Calculated properties

Q: What does transition-state theory with Eckart tunneling on ωB97M-V//ωB97X-D3(BJ) give for gas-phase protolytic ligand exchange between InCl3 and CH3C(O)OH forming In(CH3C(O)O)Cl2 and HCl (remark: this method missed its lab check on rates; overstated, as the saddle lies below the reactants)?
A: The log10 of the rate constant in cm³ molecule⁻¹ s⁻¹ (100 °C, high-pressure limit) is -13.2, the log10 of the rate constant in cm³ molecule⁻¹ s⁻¹ (200 °C, high-pressure limit) is -13.4, the log10 of the rate constant in cm³ molecule⁻¹ s⁻¹ (300 °C, high-pressure limit) is -13.5 and the log10 of the rate constant in cm³ molecule⁻¹ s⁻¹ (400 °C, high-pressure limit) is -13.6.

Task: estimate the HSE06 on r2SCAN geometries result for an O atom (bonded to 1 In, 2 Ga and 1 Zn; 3.37 Å from the defect) at an O vacancy (charge +2; the missing O was bonded to 2 Ga and 1 Zn; nearest metals Ga at 2.0 Å, Ga at 2.3 Å, Ga at 2.6 Å, Zn at 2.7 Å and In at 3.4 Å) in In-Ga-Zn oxide (amorphous, 1:4:1 metal atomic ratio) (remark: such values missed their lab check; a learned potential made the glass; includes a lasting rearrangement of the glass).
Answer: quadrupole coupling C_Q of ¹⁷O -2.24 MHz

Q: What does r²SCAN give for cleavage fracture on a (110) plane decorated with Si_Ru substitutional defects in cubic ruthenium aluminide in Pm-3m (1.99 Si per nm² or 1 per 4 primitive cells of the plane, neutral cell, cut between atomic planes 2.11 Å apart, with Ru and Al outermost on both sides) (remark: not checked against measurements; r2SCAN probably overstates the clean faces' magnetism)?
A: The change in the relaxed work of separation per Si atom (its segregation energy from the crystal to the new surface, negative if it embrittles) is -1.39 eV, the relative change in the relaxed work of separation (from the pure crystal's) is -9.1 % and the relaxed work of separation (both faces together) is 4.43 J/m².

Q: What does r2SCAN+rVV10 give for a CaTiO3–CaZrO3 perovskite superlattice with (111) orientation (3 and 1 cation planes in turn, stress-free, space group P21/c) (remark: not checked against measurements)?
A: The mean bond length of Ca is 2.453 Å, the shortest bond of Ca is 2.310 Å, the effective coordination number of Ca is 7.2, the largest displacement of Ca from its ideal site is 0.29 Å, the mean bond length of Ti is 1.962 Å and the shortest bond of Ti is 1.933 Å.

Q: What does HSE06 on r2SCAN geometries give for an O atom (neighbours Zn at 1.85 Å (which has 3 O), Zn at 1.98 Å (4 O), In at 2.08 Å (4 O); 2.38 Å from the defect) with the most spin in its sphere at interstitial H (charge 0; as H on metal; nearest metals Zn at 1.8 Å, In at 2.2 Å, In at 2.8 Å, In at 3.0 Å and Zn at 3.1 Å) in amorphous In-Zn oxide (In:Zn = 5:1) (remark: a learned potential made the glass; the structure isn't a minimum in HSE06; this form is never the stable one in HSE06)?
A: The net s spin on the atom (in its PAW sphere) is 0.005 electrons and the net p spin on the atom (in its PAW sphere) is 0.288 electrons.

Q: What does r²SCAN give for a Ga dangling bond with N_3 back-bonding and an added H, near the Si3N4/Al0.25Ga0.75N interface on the polar faces (0.6 Å into the Al0.25Ga0.75N from interface 1, the metal face, (0001), of Al0.25Ga0.75N against Si3N4) (remark: one site in one model; a lower structure may be missing; a form with H as a separate proton is probably lower; not checked against measurements)?
A: The binding energy (positive if bound) relative to interstitial H 5.8 Å into the Al0.25Ga0.75N (Fermi level at the VBM of Al0.25Ga0.75N) is -2.09 eV.

Task: estimate the PBEsol result for perovskite BaZrO3:La,N (1 La_Ba + 1 N_O per 8 f.u.) (lowest arrangement found, stress-free, space group P1, pseudocubic axes a ≤ b ≤ c, single domain at 0 K and fixed strain) (remark: the same calculation in r2SCAN+rVV10 missed its lab check; a very soft mode makes the permittivity uncertain along one axis; functionals disagree on whether it's polar; the cell is polar, so this may be a frozen ferroelectric's response).
Answer: lowest principal static permittivity 46.7, middle principal static permittivity 49.2 and highest principal static permittivity 74.3

Q: What does r2SCAN on HSE06 geometries give for a Li-for-Ga substitution next to a Mn-for-Ga substitution (Li_Ga–Mn_Ga) in gallium nitride (charge -2, spin 2, about Cs symmetry, nucleus: Mn with 4 N at 1.85 to 2.04 Å, part of the defect and with the most spin)?
A: The net spin on the atom (in its Voronoi cell) is 3.750 electrons.

Task: estimate the r2SCAN+rVV10 result for the band of the up-and-down vibration of H bonded to three Mo (mixed with the in-plane vibration of H bonded to three Mo; one mode per cell) at the reacting site after the step H2S → SH* + H* (H2S dissociates at a bond to H) on Mo(110)-(2×1)-O surface, 0.5 ML O in threefold hollows (1.1 nm² cell) (remark: such values missed their lab check in r2SCAN+rVV10; the product may have lower forms).
Answer: harmonic wavenumber 1364 cm-1 and harmonic wavenumber with D in place of H 965 cm-1

Q: What does ωB97M-V/C-PCM//B3LYP-D4 give for Ga–O scission by HCl(aq) in a cluster model of In, Ga, Zn or Sn oxide such as IGZO or ITO (Ga(OH)2(H2O)–OZn(OH)(H2O)2) (3 further explicit waters, etchant at 1 mol/L, its parts already together, a path on which the metal first binds the new group) (remark: this method missed its lab check; includes the metal's uptake of water; the metal may hold too few waters; forms with a further bridge, which can be much lower, were left out)?
A: The Gibbs energy of the reactant complex relative to the separated reactants (25 °C) is -93.1 kJ/mol, the Gibbs energy of the first transition state relative to the separated reactants (Ga-Cl forms, 25 °C) is -69.8 kJ/mol, the Gibbs energy of the intermediate relative to the separated reactants (with the bond whole and a new group other than water on the metal, 25 °C) is -78.4 kJ/mol and the Gibbs energy of the product complex relative to the separated reactants (25 °C) is -52.2 kJ/mol.

Task: estimate the r2SCAN+rVV10 result for lone calcium adatom on suspended monolayer 1H-MoTe2 with one oxygen dopant replacing an Te atom of the upper face (where it lands from below) (remark: the spin state depends on the k-mesh).
Answer: Hirshfeld moment of Ca 0.00 μB and net spin moment 0.0 μB

Task: estimate the r2SCAN on HSE06 geometries result for Al on Hf's site next to Ta on Hf's site in HfZrO4 in Pc (polar orthorhombic phase, Hf and Zr in alternate (001) planes, charge -1, spin 1/2, about C1 symmetry, nucleus: Zr with 7 O at 2.02 to 2.31 Å, 3.43 Å from the atom with the most spin) (remark: not checked against measurements).
Answer: quadrupole coupling eQVzz/h of ⁹¹Zr -26.6 MHz

Q: What does HSE06-D3(BJ)//r2SCAN+rVV10 give for the etch step (*Ge)2(*SiH)Ge• + HF(g) → (*Ge)2(*SiH)GeF + H(g) (the dangling bond taking F from HF) on (2×1) Si0.5Ge0.5(100) with one hydrogen atom chemisorbed on each atom of the surface dimers (1.22 nm² cell) (remark: its k-points omit Γ, so the gap may be too wide; one random arrangement of the alloy)?
A: The computed gap of the thin slab with its surface states (before the step) is 1.23 eV, the highest occupied level of the slab (before the step, relative to vacuum) is -5.17 eV, the lowest unoccupied level of the slab (before the step, relative to vacuum) is -3.94 eV, the computed gap of the thin slab with its surface states (after the step, with any gaseous product gone) is 2.04 eV, the highest occupied level of the slab (after the step, with any gaseous product gone, relative to vacuum) is -5.60 eV and the lowest unoccupied level of the slab (after the step, with any gaseous product gone, relative to vacuum) is -3.56 eV.

Task: estimate the ωB97M-V/SMD//B3LYP-D4 result for neutral In–N bond hydrolysis in In(OH)F(H2O)–NHIn(OH)2(H2O) (InN cluster model) in water (3 further explicit waters, in pure water, hydrolysis) (remark: this method missed its lab check; the metal has fewer neighbors than in many solids, so may react far more easily than its film; the metal may hold too few waters; ωB97M-V's barriers on metals are below measured ones; forms with a further bridge, which can be much lower, were left out).
Answer: Gibbs energy barrier at 25 °C (largest rise from the reactants or any minimum reached first) 63.7 kJ/mol and log10 of the Eyring rate per bond in s⁻¹ (25 °C, in pure water) 1.6

Task: estimate the r2SCAN on HSE06 geometries result for a P-for-C substitution next to a Sc-for-Si substitution (P_C–Sc_Si) in 4H-silicon carbide (4H polytype, charge +1, spin 1/2, on the quasi-cubic site of C and the quasi-cubic site of Si, about Cs symmetry, nucleus: P with 3 Si at 2.14 to 2.16 Å and 1 Sc at 2.43 Å, part of the defect, 3.32 Å from the atom with the most spin) (remark: the isotropic part lacks core polarization).
Answer: isotropic ³¹P hyperfine coupling a -0.36 MHz and axial ³¹P hyperfine coupling b (A∥ = a + 2b) 2.85 MHz

Task: estimate the HSE06 result for Co on Al's site in wurtzite AlN in P63mc (charge -1, spin 3/2, about C3v symmetry, nucleus: N with 3 Al at 1.84 Å and 1 Co at 2.03 Å, 2.03 Å from the atom with the most spin).
Answer: isotropic ¹⁴N hyperfine coupling a 3.66 MHz, axial ¹⁴N hyperfine coupling b (A∥ = a + 2b) 0.77 MHz, quadrupole coupling eQVzz/h of ¹⁴N 0.26 MHz, field-gradient asymmetry η 0.00, net spin on the atom (in its Voronoi cell) 0.056 electrons and net s spin on the atom (in its PAW sphere) 0.004 electrons

Task: estimate the r2SCAN on HSE06 geometries result for a Mg-for-Al substitution next to a Si-for-Al substitution (Mg_Al–Si_Al) in theta-aluminum oxide in C2/m (charge -1, spin 1/2, on the Al site with 4 O at a mean 1.77 Å and the Al site with 6 O at a mean 1.93 Å, about C1 symmetry, nucleus: Si with 4 O at 1.68 to 1.77 Å, part of the defect and with the most spin) (remark: this charge is never the stable one; the isotropic part lacks core polarization).
Answer: isotropic ²⁹Si hyperfine coupling a -666 MHz and axial ²⁹Si hyperfine coupling b (A∥ = a + 2b) -36.6 MHz

Task: estimate the r²SCAN result for a Sn-for-Ga substitution next to a F interstitial (Sn_Ga–F_i) in monoclinic IGZO in P2/m (with its cations ordered, net spin 1 μB at charge +1 and 0 μB at charge 0) (remark: one charge would lose its carrier to a band).
Answer: mass-weighted displacement ΔQ between the charge states (+1/0) 4.67 amu^½ Å and largest displacement of an atom between the charge states (+1/0) 0.54 Å

Task: estimate the r2SCAN+rVV10 result for a C atom (bonded to H and 2 C, and to W of the surface; one of 2 alike) of intact adsorbed benzotriazole on bare W(110) surface (coverage 0.88 per nm²).
Answer: bond length C-H 1.08 Å, shortest bond length C-C 1.44 Å, longest bond length C-C 1.47 Å, bond length C-W (to the surface) 2.23 Å and height above the adsorbate-free surface's top heavy atom 2.2 Å

Q: What does r²SCAN give for NaCl-type GaN with 4.17% Li and 8.33% Ti substitution on the cation sublattice (stress-free, one quasi-random Ga42Ti4Li2N48 cell) (remark: the same calculation in HSE06 missed its lab check)?
A: The computed band gap (counting any defect levels) is 1.58 eV.

Q: What does rev-vdW-DF2 give for the band of the Si-O stretch of O bonded to Hf and Si (mixed with the bend of OH bonded to Hf and Si; one mode per cell) at the reacting site after the step O-H* + HfCl4 → O-HfCl3* + HCl on α-quartz SiO2(10-10) with 7.6 vicinal silanols per nm² (1.3 nm² cell) (remark: the product may have lower forms)?
A: The mean length of the stretching bonds is 1.610 Å.

Task: estimate the rev-vdW-DF2//r2SCAN+rVV10 result for the etch reaction 1/2 Y2O3(s) + 3 CH3COOH(g) → Y(CH3COO)3(g) + 1.5 H2O(g) of bulk Y2O3 in Ia-3 (remark: only r2SCAN+rVV10 has a lab check's verdict).
Answer: overall reaction energy per atom removed 0.34 eV

Task: estimate the CCSD(T)//ωB97X-D3(BJ) result for the gas-phase dissociative electron attachment e⁻ + Mo(CO)(PH3) → Mo(PH3)⁻ (as loosely held pieces) + CO (remark: not checked against measurements; some of this molecule's thresholds have a large triples correction; a ground state's spin is unsure; the neutral has a lower form).
Answer: thermochemical threshold energy at 0 K 0.66 eV

Q: What does r2SCAN+rVV10 on r2SCAN geometries give for the recoil ejection of Si(NH3) from the surface of β-Si3N4(0001):NH2,NH (6.0 and 6.0 nm⁻²) with 0.7 nm⁻² HCl then added (kick along the outward normal to the group Si(NH3) as a whole, which has 3 Si-N bonds to the surface and whose Si lies 2.70 Å below the highest atom, 1.50 nm² cell at 0 K) (remark: not checked against measurements)?
A: The frozen-atom removal energy (to take neutral Si(NH3) far away with every atom frozen) is 16.14 eV.

Task: estimate the transition-state theory on r2SCAN+rVV10 result for one CO2 molecule in amorphous GeS2 (at one cell's bottleneck, in a ring of 10 Ge and 10 S atoms, centred 2.76 Å from the nearest atom of the undisturbed glass, closest contact O to S 2.96 Å) (remark: not checked against measurements; a learned potential made the glass; uncertain by an order of magnitude or more; a real film may be far more permeable).
Answer: log10 of the permeability in mol/(m s Pa) (that cell's, dilute gas, 200 °C) -14.3 and log10 of the permeability in mol/(m s Pa) (that cell's, dilute gas, 400 °C) -14.4

Q: What does RPBE//rev-vdW-DF2 give for the CCHCHCC–H bond-breaking step CCHCHCHC* → CCHCHCC* + H* on Al-terminated D023-ZrAl3(110) (remark: not checked against measurements)?
A: The reaction energy (each species adsorbed separately) is 0.32 eV.

Task: estimate the PBE0-D3(BJ)/SMD//B3LYP-D4 result for the aqueous reaction H2O2 + GeF3(NH2) → NH3 + GeF3(OOH) (undissociated molecules at 1 mol/L in pure water, no explicit solvent) (remark: checked against only a few measurements).
Answer: Gibbs energy of reaction at 25 °C 35.5 kJ/mol

Q: What does HISS give for oxygen-vacancy–nitrogen complex near the interface of an amorphous Al2O3 film on amorphous InGaZn4O7 (1.0 Å into the amorphous InGaZn4O7 from interface 1) (remark: one site in one model; shallow levels aren't counted; a nearby site is lower; a lower state of another sort isn't counted; includes a wider rearrangement of the stack; a more oxidized form may be more stable)?
A: The stable charge with the Fermi level at the VBM of amorphous InGaZn4O7 is 5 e.

Task: estimate the ωB97M-V//ωB97X-D3(BJ) result for the gas-phase reaction (MeCp)Rh(1,3-chd) + CH3OH → Rh(CH3O)(1,3-chd) + MeCpH (MeCpH: 1-methylcyclopentadiene, chd: 1,3-cyclohexadiene) (remark: this method missed its lab check on activation energies; the saddle lies below the separated products).
Answer: activation enthalpy at 298 K (from separated reactants, singlet path) 134.2 kJ/mol

Task: estimate the r2SCAN-D4/SMD//B3LYP-D4 result for OH⁻-induced rupture of the Si–H bond of SiH2(OH)-H in aqueous media (3 further explicit waters, etchant at 1 mol/L, associative path) (remark: this method missed its lab check).
Answer: Gibbs energy of the product complex relative to the separated reactants (25 °C) -96.8 kJ/mol

Q: What does HSE06 ΔSCF on r2SCAN+rVV10 geometries give for an F atom (in F4Mo; bonded to Mo, and to Ti of the surface) of reacted MoF6 (split into F4MoO (with O from the slab, on O and Ti) and 2 × F (on Ti)) on clean rutile TiO2(110) (coverage 0.87 per nm²) (remark: its lab check passed, but had no case like this; other products may be lower)?
A: The core-level F 1s binding energy (from the vacuum level of the adsorbate-free surface, calibrated to one measured line) is 690.46 eV.

Q: What does r²SCAN give for an O atom (bonded to 1 Ga and 2 Zn; 1.76 Å from the defect) at interstitial H (charge +1; as a hydroxyl; nearest metals Zn at 2.4 Å, Ga at 2.5 Å, Zn at 2.6 Å, Zn at 2.6 Å and Zn at 2.8 Å) in amorphous oxide of Ga and Zn in the atomic ratio 1:5 (remark: not checked against measurements; a learned potential made the glass; includes a lasting rearrangement of the glass; without the cell's charged background, about 0.2 eV higher per unit of positive charge; with the core hole its sign may differ)?
A: The initial-state O 1s binding-energy shift (relative to its element's mean in the defect-free film) is 0.39 eV and the initial-state O 1s binding-energy shift (relative to the same atom without the defect) is 0.75 eV.